DFT results

* low-density a-InGaZnO4 (ρ = 5.53 g/cm³), Ga atom (bonded to 4 O; 2.38 Å from the defect) at an O vacancy holding two H (charge +2; as one H on metal and a hydroxyl; the missing O was bonded to 1 Ga and 2 Zn; nearest metals Ga at 2.1 Å, Zn at 2.2 Å, Zn at 2.5 Å, Zn at 3.3 Å and Ga at 3.9 Å): r²SCAN (remark: such values missed their lab check; a learned potential made the glass; the sign means little, as η is near 1) C_Q (e²qQ/h) of ⁷¹Ga 11.2 MHz, quadrupole asymmetry parameter η 0.90